Calculated properties

Formula, Symmetry, Case, Method, Result
Co4HfZrSi4, C2/m, -, DFT-PBE, density of electronic states g(E) within roughly 0.2 eV on either side of the Fermi level 0.497 states/eV per atom
Mo₂CoS₄, No. 12, "(010) plane strained biaxially by +2%, remaining dimensions unchanged", DFT-PBE, density of electronic states g(E) within roughly 0.2 eV on either side of the Fermi level 0.505 states/eV per atom; energy relative to the unstrained structure 10.08 meV/atom; direction-averaged in-plane stress σip (positive for tension) 5.026 GPa
B2 NiAl, -, "ε_[001] = -0.8%, uniaxial", DFT-PBE, density of electronic states g(E) within roughly 0.2 eV on either side of the Fermi level 0.420 states/eV per atom; average Fermi velocity 7.333 10⁵ m/s; energy relative to the unstrained structure 0.174 meV/atom; axial stress under uniaxial loading (tensile positive) -0.661 GPa
Ti₂NiCu, No. 123, -, DFT-PBEsol, density of electronic states g(E) within roughly 0.2 eV on either side of the Fermi level 1.405 states/eV per atom; average Fermi velocity 2.323 10⁵ m/s
HfSi₂, No. 191, -, DFT (LDA), density of electronic states g(E) within roughly 0.2 eV on either side of the Fermi level 0.539 states/eV per atom; average Fermi velocity 7.212 10⁵ m/s; energy difference ΔE with respect to the Fddd phase 379.4 meV/atom
Mo₆IrAu, No. 200, (110) in-plane biaxial strain of +3%, DFT (r2SCAN), density of electronic states g(E) within roughly 0.2 eV on either side of the Fermi level 0.974 states/eV per atom
LaIrSi₃, No. 107, -, DFT (LDA), density of electronic states g(E) within roughly 0.2 eV on either side of the Fermi level 0.324 states/eV per atom
V₂CN, No. 123, (110) in-plane biaxial strain of -1.6%, DFT (r2SCAN), density of electronic states g(E) within roughly 0.2 eV on either side of the Fermi level 0.619 states/eV per atom; average Fermi velocity 4.848 10⁵ m/s; energy relative to the unstrained structure 11.36 meV/atom; direction-averaged in-plane stress σip (positive for tension) -13.41 GPa
MoCrSe₆, No. 6, under an applied pressure of 4.5 GPa, DFT (r2SCAN), density of electronic states g(E) within roughly 0.2 eV on either side of the Fermi level 0.295 states/eV per atom
SnGe7, R3, +3.6% biaxial strain in the (0001) plane, SCAN, density of electronic states g(E) within roughly 0.2 eV on either side of the Fermi level 0.323 states/eV per atom
InAuO, No. 67, under an applied pressure of 12 GPa, LAK, density of electronic states g(E) within roughly 0.2 eV on either side of the Fermi level 0.109 states/eV per atom
ordered NiGe₀.₅Si₀.₅, No. 25, (001) in-plane biaxial strain of +1%, WC, density of electronic states g(E) within roughly 0.2 eV on either side of the Fermi level 0.310 states/eV per atom; average Fermi velocity 5.795 10⁵ m/s